Computed values

[EAM (force field)] orthorhombic Ti2Al (Pnma, #62) (remark: doubtful: it relaxed to a cell whose proportions differ from the given one's by over 8%): volume per atom = 17 Å³ per atom
[PBEsol] rhombohedral Ba2Pt6BGe (R-3m, #166), O on the B site, substituted fraction x = 1/4: DOS near E_F (about ±0.4 eV) = 0.339 states/eV per atom
[HSE12s] tetragonal YScIn2N4 (P4mm, #99), (110) surface plane, thickness t = 4.7 Å: E_vac − E_VBM = 4.1 eV
[BLYP] orthorhombic BaCaO2 (Pnma, #62), Sc on the Ba site, substituted fraction x = 1/8: net spin magnetization integrated over the cell = 0.955 Bohr magnetons, largest atomic spin magnetic moment = 0.153 Bohr magnetons
[r2SCAN] orthorhombic Sc3HfZr2Ru3Ir3 (Imm2, #44): formation energy per atom = -1.0 eV atom⁻¹
[HSE06] tetragonal CrNi2 (I4/mmm, #139), (001) surface plane, thickness t = 10.7 Å: vacuum work function = 4.2 eV
[r2SCAN] cubic NbNi2Sn (Fm-3m, #225), Ga on the Sn site, substituted fraction x = 1/8 (remark: doubtful): DOS near E_F (about ±0.4 eV) = 0.516 states/eV per atom
[r2SCAN] monoclinic NiAu3 (C2/m, #12): DOS near E_F (about ±0.4 eV) = 0.684 states/eV per atom
[PBEsol] tetragonal Ta4Mn5Al (P4/mmm, #123), neutral missing Al atom, vs. pure elements, 40 atoms/cell: E_f = 3.7 eV
[r2SCAN] LaAg4Zn (F-43m), Li substituting for Ag, 1 in 16: energy of substitution = -0.3 eV
[r2SCAN] Zn2SeTe (I-42d), (110) surface, 14.5 Å film: E_vac − E_VBM = 5.7 eV
[r2SCAN+D3(BJ)-ATM] rhombohedral In8As3Sb5 (R3m, #160), neutral missing In atom (site 2 of 8), vs. pure elements, 48 atoms/cell (remark: doubtful: it includes the strain energy of another functional's geometry): E_f = 2.7 eV